We ran DD-PBE0 on HSE06 geometries on Tc on In's site in bixbyite In2O3 (Ia-3) (charge +3, spin 1/2, on the In site with 6 O at a mean 2.19 Å, about C2 symmetry, nucleus: In with 5 O at 2.12 to 2.18 Å, 3.49 Å from the atom with the most spin, mean of 2 alike) (remark: the isotropic part lacks core polarization) and found that its ¹¹⁵In isotropic hyperfine constant is 32.5 MHz and its anisotropic ¹¹⁵In hyperfine interaction constant b (A∥ = a + 2b) is 1.11 MHz.